DFT results

Cd2ZnHg5S2Te6 (Cm, no. 8) by SOGGA11 → effective mass of electrons 0.07 m₀
SnZnSSe (P3m1), sheet, 3 layers by r2SCAN+rVV10 (remark: doubtful: the cells may differ in a second way, such as a distortion that only some of them made, so their differences needn't come from the stated change) → effective mass of electrons 0.49 m₀
CdZn2Te3 (Cmc21) by DFT-PBEsol → effective mass of electrons 0.08 m₀
Ba2ThAg2Se5 (C2/m, no. 12) by r2SCAN+SOC → effective mass of electrons 0.54 m₀
YHBrI (R3m) by TASK → effective mass of electrons 1.38 m₀
TaGaOCl4 (C2, no. 5), atomically thin sheet, 1 layer by DFT-r2SCAN → effective mass of electrons 0.79 m₀
Mg3ZnGe2O8 (R-3m) by DFT-HSE06 → effective mass of electrons 0.32 m₀
Cs3RbAu2P2 (Pm, no. 6) by DFT-HSE06 (remark: doubtful) → effective mass of electrons 0.43 m₀
RbAgI2 (I-4m2, no. 119) by TM → effective mass of electrons 0.27 m₀
W4MoS6Te4 (Cm), sheet, 2 layers by DFT (LDA) → effective mass of electrons 0.63 m₀
Cs2NaLiGe2F12 (C2, no. 5) by DFT-PBEsol → effective mass of electrons 0.66 m₀
Cd4HgS3Te2 (Cm, no. 8) by HISS → effective mass of electrons 0.13 m₀
cadmium silicon phosphide chalcopyrite by DFT-r2SCAN → effective mass of electrons 0.34 m₀
Sr2LaTaO6 (C2/m, no. 12) by DFT-r2SCAN → effective mass of electrons 0.80 m₀
BiSbSSe2 (Pm, no. 6) by r2SCAN+D3(BJ) → effective mass of electrons 0.20 m₀
ZrBrCl (R3m, no. 160), atomically thin sheet, 2 layers by BEEF-vdW → effective mass of electrons 0.92 m₀